At the r²SCAN+rVV10 level, MoO2Cl2 adsorbed on a full inhibitor layer of 1,2,4-triazole (bound by triazole → C2H3N3*; 2.6 per nm²), less one molecule per cell, on clean Mo(110) (1.54 nm² cell) shows a d(O_ads–Mo_surf), shortest of 2.05 Å, a shortest Mo–Mo distance between the molecule and the surface of 2.35 Å, a z(Mo, precursor) − z(top heavy atom, undisturbed layer) of -0.3 Å and a sum of the Bader net atomic charges over the adsorbed molecule of -2.47 e.